First-principles data

an O vacancy with added N near the interface of amorphous HfO2 on amorphous InGaZn4O7, 0.9 Å into the amorphous InGaZn4O7 from interface 2
functional: r2SCAN
remark: one site in one model; the glass itself may hold the carrier; includes a wider rearrangement of the stack; the same calculation in HSE06 missed its lab check
Fermi level above the amorphous InGaZn4O7 VBM at which charge states +4 and -1 have equal formation energy: 1.17 eV